Relaxed structures from a DFT study of the reaction H2O(g) → OH* + H* (dissociative adsorption; OH goes to the Ge adatom and H to the Ge rest atom) at an adatom and the nearest rest atom (bare Ge and bare Ge) on clean Ge(111)-2×2 with adatoms

They can include metastable forms and reference structures, such as a clean host or a free molecule. Learned potentials proposed many of the starting structures, and made any amorphous part.

A slab (Ge99H14O), relaxed in r2SCAN+rVV10 with the first 36 atoms held:
114
Lattice="13.8573 0 0 6.9286 12.0007 0 0 0 27.5" pbc="T T F"
H 0 0 6
H 6.929 0 6
H 3.464 2 6
H 10.393 2 6
H 6.929 4 6
H 13.857 4 6
H 3.464 6 6
H 10.393 6 6
H 6.929 8.001 6
H 13.857 8.001 6
H 10.393 10.001 6
H 17.322 10.001 6
Ge 0 0 7.54
Ge 6.929 0 7.54
Ge 3.464 2 7.54
Ge 10.393 2 7.54
Ge 6.929 4 7.54
Ge 13.857 4 7.54
Ge 3.464 6 7.54
Ge 10.393 6 7.54
Ge 6.929 8.001 7.54
Ge 13.857 8.001 7.54
Ge 10.393 10.001 7.54
Ge 17.322 10.001 7.54
Ge 2.309 0 8.357
Ge 9.238 0 8.357
Ge 5.774 2 8.357
Ge 12.703 2 8.357
Ge 2.309 4 8.357
Ge 9.238 4 8.357
Ge 5.774 6 8.357
Ge 12.703 6 8.357
Ge 9.238 8.001 8.357
Ge 16.167 8.001 8.357
Ge 5.774 10.001 8.357
Ge 12.703 10.001 8.357
Ge 2.305 0.008 10.808
Ge 5.773 2.002 10.76
Ge 12.711 2.001 10.807
Ge 9.234 4.009 10.808
Ge 16.162 3.994 10.807
Ge 5.782 6.002 10.807
Ge 12.702 6.001 10.76
Ge 9.234 7.994 10.807
Ge 16.162 8.009 10.808
Ge 5.774 10.001 10.76
Ge 12.712 10 10.807
Ge 16.163 11.992 10.807
Ge 4.632 0.018 11.593
Ge 8.061 1.999 11.593
Ge 4.63 3.981 11.595
Ge 11.56 4.019 11.597
Ge 14.988 6.001 11.596
Ge 4.631 8.022 11.595
Ge 11.56 7.98 11.596
Ge 8.061 10 11.596
Ge 18.488 11.98 11.596
Ge 1.155 2 11.668
Ge 8.084 6.001 11.668
Ge 15.012 10 11.671
Ge 4.661 0.072 14.044
Ge 7.999 2 14.044
Ge 4.659 3.932 14.044
Ge 11.592 4.073 14.049
Ge 14.928 6.002 14.046
Ge 11.592 7.925 14.048
Ge 4.66 8.073 14.045
Ge 7.998 10 14.048
Ge 18.52 11.924 14.048
Ge 15.009 2.002 14.142
Ge 8.084 6.004 14.142
Ge 15.012 10.002 14.148
Ge 10.395 1.996 14.475
Ge 17.321 6.002 14.486
Ge 10.394 9.997 14.475
Ge 0.005 0.007 15.001
Ge 3.457 1.999 14.988
Ge 6.934 4.007 14.988
Ge 13.863 3.995 15.006
Ge 10.385 5.999 15.001
Ge 6.93 7.994 15.003
Ge 13.864 8.006 15.004
Ge 17.314 9.997 15.005
Ge 13.86 11.996 15.003
Ge 10.39 2.02 16.867
Ge 17.307 6.032 16.869
Ge 10.386 10.017 16.867
Ge 6.853 0.135 17.509
Ge 3.62 2.009 17.484
Ge 6.845 3.873 17.484
Ge 13.782 4.152 17.511
Ge 10.564 6.011 17.503
Ge 13.773 7.862 17.508
Ge 6.84 8.145 17.507
Ge 17.486 10.006 17.509
Ge 20.695 11.86 17.503
Ge 9.299 0.1 18.031
Ge 12.598 2.007 18.025
Ge 9.288 3.922 18.028
Ge 2.374 4.101 18.029
Ge 5.658 6 18.026
Ge 16.217 7.914 18.049
Ge 9.289 8.098 18.023
Ge 12.59 10 18.033
Ge 9.285 11.92 18.028
Ge 5.772 2.007 18.708
Ge 12.704 6.004 18.762
Ge 19.631 10.003 18.76
Ge 10.395 2.006 19.459
Ge 3.508 5.922 19.496
Ge 10.387 10.006 19.459
H 4.827 3.371 20.787
O 4.52 4.099 21.353
H 5.325 4.431 21.763

A slab (Ge99H14O), relaxed in r2SCAN+rVV10 with the first 36 atoms held:
114
Lattice="13.8573 0 0 6.9286 12.0007 0 0 0 27.5" pbc="T T F"
H 0 0 6
H 6.929 0 6
H 3.464 2 6
H 10.393 2 6
H 6.929 4 6
H 13.857 4 6
H 3.464 6 6
H 10.393 6 6
H 6.929 8.001 6
H 13.857 8.001 6
H 10.393 10.001 6
H 17.322 10.001 6
Ge 0 0 7.54
Ge 6.929 0 7.54
Ge 3.464 2 7.54
Ge 10.393 2 7.54
Ge 6.929 4 7.54
Ge 13.857 4 7.54
Ge 3.464 6 7.54
Ge 10.393 6 7.54
Ge 6.929 8.001 7.54
Ge 13.857 8.001 7.54
Ge 10.393 10.001 7.54
Ge 17.322 10.001 7.54
Ge 2.309 0 8.357
Ge 9.238 0 8.357
Ge 5.774 2 8.357
Ge 12.703 2 8.357
Ge 2.309 4 8.357
Ge 9.238 4 8.357
Ge 5.774 6 8.357
Ge 12.703 6 8.357
Ge 9.238 8.001 8.357
Ge 16.167 8.001 8.357
Ge 5.774 10.001 8.357
Ge 12.703 10.001 8.357
Ge 2.304 0.008 10.808
Ge 5.773 2 10.76
Ge 12.711 2.001 10.808
Ge 9.233 4.009 10.807
Ge 16.161 3.994 10.807
Ge 5.782 6.001 10.807
Ge 12.702 6.001 10.76
Ge 9.234 7.994 10.807
Ge 16.162 8.009 10.808
Ge 5.774 10.001 10.76
Ge 12.711 10.001 10.808
Ge 16.162 11.993 10.807
Ge 4.631 0.019 11.596
Ge 8.061 1.999 11.593
Ge 4.63 3.98 11.593
Ge 11.559 4.02 11.596
Ge 14.989 6 11.597
Ge 4.631 8.02 11.597
Ge 11.56 7.981 11.597
Ge 8.061 10 11.597
Ge 18.488 11.98 11.596
Ge 1.155 2 11.669
Ge 8.084 6.002 11.668
Ge 15.012 10 11.67
Ge 4.659 0.073 14.047
Ge 7.997 2.002 14.043
Ge 4.661 3.927 14.042
Ge 11.589 4.074 14.048
Ge 14.927 6.002 14.048
Ge 11.591 7.927 14.048
Ge 4.661 8.074 14.047
Ge 7.997 10.001 14.049
Ge 18.519 11.926 14.046
Ge 15.011 2.003 14.145
Ge 8.082 6.004 14.142
Ge 15.012 10.002 14.146
Ge 10.392 1.997 14.474
Ge 3.465 5.998 14.478
Ge 10.392 9.998 14.478
Ge 0.004 0.008 15.002
Ge 3.457 2.001 14.999
Ge 6.932 4.008 14.992
Ge 13.861 3.995 15.004
Ge 10.384 6.001 15.002
Ge 6.931 7.994 15.006
Ge 13.862 8.008 15.005
Ge 17.314 10 15.002
Ge 13.86 11.996 14.999
Ge 10.392 2.025 16.866
Ge 17.316 6.026 16.867
Ge 10.389 10.02 16.868
Ge 6.849 0.146 17.502
Ge 3.621 2.016 17.501
Ge 6.843 3.874 17.488
Ge 13.774 4.156 17.507
Ge 10.56 6.016 17.504
Ge 13.769 7.862 17.508
Ge 6.843 8.152 17.51
Ge 17.49 10.009 17.504
Ge 20.696 11.861 17.504
Ge 9.295 0.101 18.022
Ge 12.597 2.008 18.024
Ge 9.284 3.925 18.021
Ge 16.221 4.11 18.029
Ge 5.67 6.006 18.033
Ge 16.217 7.919 18.036
Ge 9.29 8.103 18.027
Ge 12.594 10.006 18.031
Ge 9.286 11.922 18.032
Ge 5.773 2.009 18.725
Ge 12.7 6.006 18.764
Ge 19.63 10.006 18.765
Ge 10.392 2.001 19.457
Ge 3.484 6.005 19.463
Ge 10.39 10.007 19.461
H 6.669 3.751 20.695
O 7.131 4.576 20.894
H 8.047 4.306 21.017
